The (012) surface of NiPd7In2Al2 (Pm) (no spin) was studied in r2SCAN+rVV10, where its surface energy equals 1.76 J/m².
Ti16Sr15TeO48 (Fmm2) was studied in HSE, where its formation energy equals -3.17 eV per atom.